{"compound": "(110)-oriented cubic Ta7AlN8 surface", "space_group": "Fm-3m, No. 225", "system": "terminated by a half layer of Ta over 2 N", "method": "DFT (r2SCAN)", "electron work function [eV]": 4.21}
{"compound": "Ta3VO8", "space_group": "Cm", "system": "(20-1) surface, ending in TaO over O", "method": "DFT (r2SCAN)", "electron work function [eV]": 4.01}
{"compound": "(100)-oriented tetragonal Co4MgSc5 surface", "space_group": "P4/mmm, No. 123", "system": "terminated by MgCo3 (out of MgCo4) over 5 Sc", "method": "DFT (r2SCAN)", "electron work function [eV]": 3.85}
{"compound": "(100)-oriented cubic Ir3Fe surface", "space_group": "Pm-3m, No. 221", "system": "terminated by 2 Ir over FeIr", "method": "DFT (r2SCAN)", "electron work function [eV]": 5.31}
{"compound": "(001)-oriented tetragonal AuCuCaSi2 surface", "space_group": "I-4m2, No. 119", "system": "terminated by Ca over Si", "method": "DFT (r2SCAN)", "electron work function [eV]": 2.62}
{"compound": "(100)-oriented tetragonal Sc5SiSe4 surface", "space_group": "I4/m, No. 87", "system": "terminated by a half layer of ScSe over Se", "method": "DFT (r2SCAN)", "electron work function [eV]": 2.95}
{"compound": "(110)-oriented T-phase Al18Mn2Mg3 surface", "system": "terminated by a half layer of MgMn over 2 Al", "method": "DFT (r2SCAN)", "electron work function [eV]": 4.11}
{"compound": "(0001)-oriented hexagonal Bi5MgLa3 surface", "space_group": "P63/mcm, No. 193", "system": "terminated by a half layer of MgBi2 over La3Bi3", "method": "r²SCAN+rVV10", "electron work function [eV]": 3.94}